Computed values

crystal	space group	case	functional	remark	result
Al16Ru7Ti6	Fm-3m, no. 225	neutral Al-on-Ti antisite, simulation box of 29 atoms	PBEsol	-	density of states within about 0.4 eV of the Fermi energy 0.537 states/eV per atom
Mg2BaS3(010) surface	Immm, no. 71	5.2-Å-thick slab	WC	-	theoretical minimum direct band gap 2.880 eV
HgTl2GeTe4(001) surface	I-42m, no. 121	10.5-Å-thick slab	HISS+SOC	-	electron work function 5.29 eV
Sm2OS2	P21/c	-	PBEsol	-	unit-cell parameter a 8.297 Å; length of lattice vector b 6.990 Å; lattice parameter c 6.866 Å; crystal density 6.422 g/cc; mean distance to the closest neighbouring atom 2.477 Å; cell angle beta (conventional cell) 98.44 deg
Au3In2Sb2	P-1	-	MS0	-	theoretical electronic band gap 0.00 eV
Mo5Ta4Ti	P4/mmm, no. 123	-	EAM (force field)	without LO-TO splitting	top zone-centre optical mode 243 cm^-1
AlSc2Ca2Se6	C2/m, no. 12	-	r2SCAN+D3(BJ)-ATM	-	enthalpy of formation -1.83 eV per atom
LaPd2Al3	P6/mmm	In substituting for Al, 16.7% In	WC	-	density of states within about 0.4 eV of the Fermi energy 0.483 states/eV per atom
AgCu3Al2	P3m1	-	r2SCAN	-	theoretical electronic band gap 0.00 eV
AlAg3Mg4	P4/mmm, no. 123	-	r2SCAN+rVV10	-	volume per atom 18.0 A^3/atom
LaY3Po4	Pm-3m	-	PET-MAD-S 1.6 (machine-learned potential)	-	volume per atom 32.8 A^3/atom
rutile iridium(IV) oxide(100) surface	-	6.7-Å-thick slab	PBEsol	doubtful: the cells may differ in a second way, such as a distortion that only some of them made, so their differences needn't come from the stated change	electron work function 6.25 eV
Sn2S3Se	P-1, no. 2	free-standing 2D crystal, 1 monolayer	PBEsol+D3(BJ)	-	electron affinity (EA) 5.24 eV
Bi2In2AuAg3Sn2	P3m1, no. 156	-	HSE06	-	density of states within about 0.4 eV of the Fermi energy 0.335 states/eV per atom
AgOF(010) surface	C2/m, no. 12	7.2-Å-thick slab	r2SCAN+D3(BJ)	doubtful: the cell's symmetry or starting geometry may have kept it from a lower structure	surface energy per unit area 0.35 J/m^2
TaBiBa2O6	R-3, no. 148	Ir-for-Ta substitution, 1 out of 4	r2SCAN	-	unit-cell parameter a 6.077 Å; lattice parameter c 14.67 Å; average distance from the dopant site to its 6 nearest neighbors 1.986 Å; atomic volume change ΔΩ/Ω0 -0.850 %
PtScY	P-62m, no. 189	-	r2SCAN	-	volume per atom 22.6 A^3/atom
Au2TiHf	C2/m, no. 12	-	MACE-MPA-0 (machine-learned potential)	-	Voigt–Reuss–Hill shear modulus 26.51 GPa; Young's modulus E in the Hill approximation 74.28 GPa; highest Γ-point phonon frequency of the simulation cell 171.3 cm^-1; mixing enthalpy with respect to Pmma TiAu and Pmma HfAu 8.313 meV/atom; Poisson's ratio (Voigt–Reuss–Hill average) 0.401; aggregate compressional wave velocity VP 3.384 km s⁻¹
AlYCO	R-3m, no. 166	-	r2SCAN	-	enthalpy of formation -1.89 eV per atom
Mg3Sc2Ru	P4/mmm	Li substituting for Mg (next to 12 Mg), 1 in 27	r2SCAN	-	density of states within about 0.4 eV of the Fermi energy 0.426 states/eV per atom
chalcopyrite copper aluminium ditelluride	-	Sn-for-Te substitution, 1 out of 16	r2SCAN	-	substitutional energy 2.26 eV
Cu2AgCo3(11-20) surface	P3m1, no. 156	5.1-Å-thick slab	HSE06	doubtful: the run may have ended in a false, metastable or unconverged electronic or spin state	highest spin moment of any atom 2.235 Bohr magnetons
PdPtMgGe(110) surface	F-43m, no. 216	4.4-Å-thick slab	PBEsol	-	theoretical electronic band gap 0.00 eV
TiVCN	R3m, no. 160	neutral C self-interstitial, 32-atom cell, chemical potentials of the pure elements	PET-OMat-S (machine-learned potential)	-	formation enthalpy 3.72 eV
YRh2Zn3	P6/mmm	neutral Zn vacancy, 36-atom cell	PBEsol	-	density of states within about 0.4 eV of the Fermi energy 0.676 states/eV per atom
Al3AuY3Si2(10-10) surface	P-62m, no. 189	12.0-Å-thick slab	LDA	-	electron work function 3.11 eV
Co4LaB	P6/mmm, no. 191	-	HSE06	doubtful: it relaxed to a cell whose proportions differ from the given one's by over 8%	density of states within about 0.4 eV of the Fermi energy 0.374 states/eV per atom; spin polarization near the Fermi level -5.42 %; highest spin moment of any atom 2.136 Bohr magnetons
RbBrF2(11-20) surface	R-3m, no. 166	4.6-Å-thick slab	HSE06	-	electron affinity (EA) 2.32 eV
Ti2Ba3O6	I4/mmm, no. 139	-	SevenNet-l3i5 (machine-learned potential)	-	wavenumber of the lowest-lying optical phonon at the Brillouin zone centre (negative if imaginary) 64.74 cm^-1
InGaSSe	P3m1	sheet, 2 layers	r2SCAN+D3(BJ)-ATM	-	electron effective mass 0.20 mₑ
AlTi4C3	P6_3/mmc, no. 194	Ni-for-Al substitution, 25% Ni-doped	MVS	-	density of states within about 0.4 eV of the Fermi energy 0.289 states/eV per atom
Pt2NiCoFe2	Amm2, no. 38	-	PBEsol+DMFT	-	largest persistent d-electron local moment in the paramagnet 2.688 Bohr magnetons; largest instantaneous d-shell magnetic moment 2.861 Bohr magnetons